Calculated properties

* gaseous AlCl3(SMe2), name: trichloro(dimethyl sulfide)aluminium: ωB97X-D3(BJ) min. Al-Cl distance (centre to ligand) 2.105 angstrom, maximum Al–Cl distance (central atom to ligand) 2.115 angstrom, d(Al–S) 2.364 angstrom, minimum bond angle θ(Cl–Al–Cl) 115 °, θ<sub>max</sub>(Cl–Al–Cl) 119 °, θ<sub>min</sub>(Cl–Al–S) 101 °
* gaseous AlCl2(SMe)⁻, doublet, anion of: dichloro(methanethiolato)aluminium: ωB97X-D3(BJ) min. Al-Cl distance (centre to ligand) 2.192 angstrom, maximum Al–Cl distance (central atom to ligand) 2.206 angstrom, d(Al–S) 2.257 angstrom, angle subtended at Al by two Cl atoms 109 °, θ<sub>min</sub>(Cl–Al–S) 105 °, largest Cl–Al–S bond angle 108 °
* gaseous AlCl3(NH3)⁺, doublet, cation of: amminetrichloroaluminium: ωB97X-D3(BJ) min. Al-Cl distance (centre to ligand) 2.040 angstrom, maximum Al–Cl distance (central atom to ligand) 2.168 angstrom, d(Al–N) 1.958 angstrom, minimum bond angle θ(Cl–Al–Cl) 76 °, θ<sub>max</sub>(Cl–Al–Cl) 127 °, θ<sub>min</sub>(Cl–Al–N) 107 °
* gaseous AlCl3(py)⁺, doublet, cation of: trichloro(pyridine)aluminium: ωB97X-D3(BJ) min. Al-Cl distance (centre to ligand) 2.050 angstrom, maximum Al–Cl distance (central atom to ligand) 2.180 angstrom, d(Al–N) 1.907 angstrom, minimum bond angle θ(Cl–Al–Cl) 75 °, θ<sub>max</sub>(Cl–Al–Cl) 123 °, θ<sub>min</sub>(Cl–Al–N) 109 °